Computed values

According to HSE, Cr replacing Ti in antiferrodistortive TiSrO3 (charge 0, spin 1, about C1 symmetry, nucleus: O with 1 Ti at 1.89 Å, 1 Cr at 2.01 Å and 2 Sr at 2.65 to 2.67 Å, 2.01 Å from the atom with the most spin) (remark: some of the distortion may be the host's own) has a ¹⁷O hyperfine coupling (Axx + Ayy + Azz)/3 of 1.83 MHz, an anisotropic ¹⁷O hyperfine coupling constant b (A∥ = a + 2b) of -1.52 MHz, a ¹⁷O quadrupole coupling constant of -2.34 MHz, an asymmetry parameter η of 0.13, an atomic spin population (Voronoi partitioning) of 0.001 electrons and a s-orbital spin population in the atom's PAW sphere of -0.001 electrons.